Ca1 Cu2 O3 (space group Pmmn) | LAK | density of states within about 0.4 eV of the Fermi level 0.279 states/eV per atom
ScHfN2 (space group P63/mmc), neutral N vacancy, 32-atom cell | HSE06 | density of states within about 0.4 eV of the Fermi level 0.237 states/eV per atom
RaAs3 (space group C2/m), Cs substituting for Ra, 1 in 8 | r2SCAN+SOC | density of states within about 0.4 eV of the Fermi level 0.122 states/eV per atom
Ni8 Ru1 (space group I4/mmm) | PBEsol | density of states within about 0.4 eV of the Fermi level 1.474 states/eV per atom | spin polarisation near the Fermi level -29.67 % | largest spin moment on one atom 0.960 μB
La1 Rh6 Se8 (space group R-3) | optB88-vdW | density of states within about 0.4 eV of the Fermi level 0.484 states/eV per atom
Al2 Sc1 Si1 (space group I-4m2), neutral aluminum antisite on the silicon site (Al_Si), 36-atom supercell | r²SCAN | density of states within about 0.4 eV of the Fermi level 0.355 states/eV per atom
BaAgAlH6 (space group F-43m) | TPSS | density of states within about 0.4 eV of the Fermi level 0.043 states/eV per atom
NbMoSe4, neutral Mo vacancy in a sheet, 36-atom cell | r2SCAN+D3(BJ)-ATM | density of states within about 0.4 eV of the Fermi level 0.495 states/eV per atom
F6 Hg1 K1 Li1 (space group P312), neutral interstitial helium atom (He_i), 27-atom supercell | PBEsol (remark: doubtful: the average over energy may be far from the value at the Fermi level itself, and can even change the other way) | density of states within about 0.4 eV of the Fermi level 0.589 states/eV per atom
In3 Sc2 Zn3 (space group Pmmm) | r²SCAN | density of states within about 0.4 eV of the Fermi level 0.448 states/eV per atom
L12 TaRh3 (space group Pm-3m) | LDA | density of states within about 0.4 eV of the Fermi level 0.636 states/eV per atom
CaLaAuCu (space group F-43m), Y substituting for Ca, 1 in 8 | vdW-DF3-opt1 | density of states within about 0.4 eV of the Fermi level 0.671 states/eV per atom
Sr2PtNi3Sb4 (space group P-4m2), neutral Sb vacancy (site 2 of 3), 30-atom cell | BEEF-vdW | density of states within about 0.4 eV of the Fermi level 0.594 states/eV per atom
Al6 Co1 Cu2 Ni3 (space group Amm2), neutral aluminum antisite on the nickel site (Al_Ni) (site 1 of 3), 24-atom supercell | r²SCAN | density of states within about 0.4 eV of the Fermi level 0.260 states/eV per atom | spin polarisation near the Fermi level -9.13 % | net spin moment of the cell 1.496 μB | largest spin moment on one atom 0.908 μB
Rh6 V1 Zr1 (space group P4/mmm), neutral zirconium antisite on the vanadium site (Zr_V), 32-atom supercell | r²SCAN | density of states within about 0.4 eV of the Fermi level 0.741 states/eV per atom
Ru1 Si3 Th1 (space group I4mm), neutral interstitial hydrogen atom (H_i), 25-atom supercell | HSE06 | density of states within about 0.4 eV of the Fermi level 0.277 states/eV per atom
CuCd6InO8 (space group P-42m) | HSE06 | density of states within about 0.4 eV of the Fermi level 0.098 states/eV per atom | spin polarisation near the Fermi level -32.47 % | largest spin moment on one atom 0.749 μB
Mn1 Nb1 Ru2 (space group P4/mmm) | r2SCAN+rVV10 | density of states within about 0.4 eV of the Fermi level 0.521 states/eV per atom | spin polarisation near the Fermi level 56.24 % | largest spin moment on one atom 3.765 μB
Hf3Zn3N (space group Fd-3m), La substituting for Hf, 1 in 12 | rev-vdW-DF2 | density of states within about 0.4 eV of the Fermi level 0.580 states/eV per atom
S2 Se6 Sn3 Ta1 (space group P3m1) | rVV10 | density of states within about 0.4 eV of the Fermi level 0.265 states/eV per atom
Co1 Mg1 Rh1 Si1 (space group F-43m) | MS-B86bl | density of states within about 0.4 eV of the Fermi level 0.420 states/eV per atom
Ag1 In3 La2 (space group P3m1), neutral indium antisite on the silver site (In_Ag), 36-atom supercell | rev-vdW-DF2 | density of states within about 0.4 eV of the Fermi level 0.482 states/eV per atom
Ge3 La2 Pd4 Si1 (space group P-4m2), indium dopant on a palladium site (In_Pd) (site 1 of 3), sublattice concentration 1/16 | r2SCAN+SOC | density of states within about 0.4 eV of the Fermi level 0.440 states/eV per atom
ScCo2In (space group P4/mmm), neutral Sc-on-In antisite, 32-atom cell | HISS | density of states within about 0.4 eV of the Fermi level 0.212 states/eV per atom